[r2SCAN] ordered In0.875Al0.125As (F-43m): shear modulus = 30 GPa, Young's modulus = 78 GPa
[r2SCAN+U] Ra4MnTiO8 (radium manganese titanium oxide) (Cmmm): largest atomic moment = 2.66 μB, magnetisation = 0.00 T, lead of parallel spins over the best other order = -5 meV per magnetic atom
[r2SCAN] PdCrO2 (palladium chromium oxide) (R-3m): volume = 11.2 Å³ per atom
[DD-r2SCANH with spin-orbit coupling] CuGa3As2Se2 (P-4m2): excess of the least direct gap over the band gap by DD-r2SCANH = 0.00 eV
[Boltzmann equation in r2SCAN+rVV10] Gd2SnI2 (R-3m), temperature: 300 (remark: without scattering by spins): mean lattice thermal conductivity at 300 K by the Boltzmann equation in r2SCAN = 3.53 W/(m K), lattice thermal conductivity in its worst direction at 300 K by the Boltzmann equation in r2SCAN = 0.80 W/(m K), ratio of the lattice thermal conductivity in r2SCAN with dispersion forces at 300 K in the best direction to that in the worst = 6.17
[a fit to the RPA's screening (on r2SCAN's bands)] HgCdBe2S4 (mercury cadmium beryllium sulfide) (I-42m): inverse range of the screening = 1.28 Å⁻¹
[r2SCAN] Ca-Ir-Al compound CaIr2Al10 (Cmcm), (010) surface: work function = 4.57 eV
[HSE06] Zn3Te2Se (Cc): calculated band gap = 2.16 eV
[HSE06] MgFeCrO4 (magnesium iron chromium oxide) (Imma): free path beyond which half of the heat is carried at 300 K by the Boltzmann equation in HSE06 = 180.6 nm, share of the heat-carrying phonons' scattering that is by four-phonon collisions at 300 K by the Boltzmann equation in HSE06 = 3.1 %
[r2SCAN] Ca-Cu compound Ca4Cu (C2/m): plasma energy in r2SCAN = 3.13 eV, resistivity at 300 K of a square wire 8 nm wide in r2SCAN = 44.2 μΩ cm, phonon-limited resistivity at 77 K by Ziman's formula = 4.51 μΩ cm, Drude lifetime of the electrons at 300 K in r2SCAN = 22.7 fs, rise of the phonon-limited resistivity with temperature at 300 K in r2SCAN = 0.345 % per K, ratio of the highest to the lowest resistivity by direction in r2SCAN = 1.25
[Boltzmann equation in r2SCAN] NdZnAsO (P4/nmm): share of the lattice thermal conductivity that is tunnelling between modes at 300 K by the Boltzmann equation in r2SCAN = 2.10 %, ratio of the best direction's lattice thermal conductivity to the worst's at 300 K by the Boltzmann equation in r2SCAN = 2.63, lattice thermal conductivity in r2SCAN at 300 K in the worst direction = 2.96 W/(m K), mean width of the phonons, as a share of their frequency, at 300 K by the Boltzmann equation in r2SCAN = 1.85 %, mean lattice thermal conductivity at 300 K by the Boltzmann equation in r2SCAN = 6.18 W/(m K)
[r2SCAN] MnNi3Ga (C2/c): energy of formation = -0.28 eV per atom
[r2SCAN+U] Mg2NiO3 (C2/m): bulk modulus = 181 GPa
[HSE06] gadolinium sesquichloride (C2/m): calculated band gap = 1.14 eV [experiment: band gap = 0.85 eV (from slope of log resistivity vs 1/T, resistivity versus temperature)]
[r2SCAN0, of the electrons alone, at long wavelengths] Cs2LiGa3F12 (R-3m): birefringence = 0.002, refractive index = 1.442
[HSEsol] ordered CdSe0.5S0.5 (P3m1): calculated band gap = 1.63 eV
[PBEsol, for the best-conducting or the mean polarisation] Ti4MoTe4 (titanium molybdenum telluride) (I4/m), wavelength: 633, thickness: 10 (remark: above a zero of ε1 at 0.19 eV that is too damped to count): energy of the lowest plasmon for the best-conducting or the mean polarisation = 18.64 eV
[r2SCAN+U, with HSE06's ε∞] SrMnGe2O6 (C2/c): static permittivity = 9.8
[r2SCAN] (10-2)-oriented lanthanum diarsenide surface (P2_1/c): ionization potential = 4.41 eV
[G0W0 with spin-orbit coupling] CuPt-ordered Ga0.5Al0.5As: calculated band gap = 1.82 eV
[r2SCAN with the gap of HSE06, with independent particles] LiNb2O5 (lithium niobium oxide) (P1): highest principal long-wave refractive index = 2.49, energy of the single oscillator that stands for its dispersion = 4.7 eV
[r2SCAN+rVV10] TlAgO2 (R-3m): volume = 16.0 Å³ per atom
[r2SCAN+rVV10] Hg2Ge2AsP3 (C2): lattice thermal conductivity in its best direction at 300 K by the Boltzmann equation in r2SCAN = 2.06 W/(m K)
[r2SCAN, for one domain at 0 K] ZB gallium arsenide: size of the longitudinal piezoelectric coefficient d along c = 0.0 pC/N